AgHI$_{2}$ [I4/mcm] by DFT (LDA) (remark: doubtful) => orientationally averaged effective hole mass (harmonic average) 1.179 m_e
In$_{2}$AlP$_{2}$As [I$\bar{4}$m2] by DFT-r2SCAN => orientationally averaged effective hole mass (harmonic average) 0.208 m_e